DFT results

At the r2SCAN+rVV10 level, the reaction Si-O + HF → Si-F + H-O of one molecule with one Si-O bond in vitreous Na$_2$Si$_2$O$_5$ (at one 1.58 Å bond picked for a low product, with the attacked Si bonded to 4 O, and the leaving O to 1 Si and 3 Na at angles of 98°, 104° and 114° to the bond, in the product) (remark: a learned potential made the glass; other bonds change too; the molecule splits at another bond first; the attacked bond doesn't fully break) shows a Bader charge on the attacked Si atom of 3.22 e, a net atomic charge of the leaving O from Bader analysis of -1.52 e, a net atomic charge of the molecule's F from Bader analysis of -0.90 e and a Bader charge on the transferred H atom of 0.66 e.
At the r2SCAN+rVV10 level, the reaction Si-O + HCl → Si-Cl + H-O of one molecule with one Si-O bond in SiO$_2$ (amorphous, densified) (one 1.63 Å bond taken as typical, in a 124° Si–O–Si linkage with 4 O on the attacked Si and 2 Si on the leaving-group O, on reaching the transition state) (remark: the glass is a bond-switching model; the attacked bond doesn't fully break) shows a Bader charge on the attacked Si atom of 3.20 e, a net atomic charge of the leaving O from Bader analysis of -1.56 e, a net atomic charge of the molecule's Cl from Bader analysis of -0.66 e and a Bader charge on the transferred H atom of 0.61 e.
According to r2SCAN+rVV10, the reaction Si-O + H2S → Si-SH + H-O of one molecule with one Si-O bond in amorphous Si2N2O (at one 1.64 Å bond picked as typical, with the attacked Si bonded to 1 O and 3 N, and the leaving O to 2 Si at an angle of 133° to the bond, at the transition state) (remark: a learned potential made the glass; the attacked bond doesn't fully break) has a Bader charge on the attacked Si atom of 3.01 e, a net atomic charge of the leaving O from Bader analysis of -1.54 e, a net atomic charge of the molecule's S from Bader analysis of -0.53 e and a Bader charge on the transferred H atom of 0.59 e.
At the r2SCAN+rVV10 level, the reaction Si-C + H2S → Si-SH + H-C of one molecule with one Si-C bond in amorphous SiOCN (hydrogen content 11 at.%, cell composition Si$_{40}$O$_{40}$N$_{18}$C$_{10}$H$_{14}$) (at one 1.86 Å bond picked as typical, with the attacked Si bonded to 2 O, 1 N and 1 C, and the leaving C to 2 H and 2 Si at angles of 109°, 110° and 112° to the bond, in the product) (remark: the glass is a bond-switching model) shows a Bader charge on the attacked Si atom of 3.10 e, a net atomic charge of the leaving C from Bader analysis of -0.75 e, a net atomic charge of the molecule's S from Bader analysis of -0.68 e and a Bader charge on the transferred H atom of 0.04 e.